First-principles data

Formula; Case; Functional; Remark; Surface energy [J/m²]
(100) surface of β (C2/m) Ga2O3; clean, lowest-energy termination found; r2SCAN+rVV10; not checked against measurements; 0.89